Calculated properties

MACE-MPA-0 (machine-learned potential) gives the point defect Cd(Al) in C11b Cr2Al (I4/mmm, no. 139) (site fraction 1/9) a substitution energy of 2.09 eV. LDA predicts that the point defect Sb(P) in In4NPAs2 (Pmm2, no. 25) (site fraction 1/4) (remark: doubtful: it includes the strain energy of another functional's geometry) has a substitution energy of 0.35 eV. r2SCAN gives the point defect Rh(Nb) in Nb3Se4 (P63/m, no. 176) (site fraction 1/12) a substitution energy of 1.77 eV. PBEsol predicts that Sn substituting for Al in Ag2CuAl (P4mm) (1 in 8) has a substitution energy of 0.93 eV. PBEsol gives the point defect Y(Ba) in LiBaAs (P-6m2, no. 187) (site fraction 1/8) a substitution energy of 0.71 eV. MACE-MPA-0 (machine-learned potential) gives the point defect Sn(Te) (4-fold site) in Ga2Te5 (I4/m, no. 87) (site fraction 1/20) a substitution energy of -0.26 eV. r²SCAN+rVV10 gives the point defect Cu(Si) in 2H-Si (site fraction 1/72) (remark: doubtful) a substitution energy of 1.90 eV. r²SCAN+D4 predicts that the point defect Si(As) (site 4 of 4) in AlB3As4 (R3m, no. 160) (site fraction 1/16) has a substitution energy of 0.40 eV. HSE06 predicts that W substituting for Ni in B2 NiAl (Pm-3m) (1 in 16) has a substitution energy of 2.67 eV. r2SCAN predicts that the point defect Mn(V) in VOF2 (Pnn2, no. 34) (site fraction 1/8) has a substitution energy of 2.89 eV. rMS-RPBEl gives the point defect S(F) (3-fold site) in β-Na2ThF6 (site fraction 1/18) (remark: doubtful: it includes the strain energy of another functional's geometry) a substitution energy of 5.42 eV. rVV10 gives the point defect Br(S) in Sb2SSe2 (R3m, no. 160) (site fraction 1/7) a substitution energy of -0.22 eV.